formula, symmetry, case, functional, theoretical band gap [eV]
ScCdGa, "P-6m2, No. 187", same cell size and shape as ScAgGa, BLYP, 0.00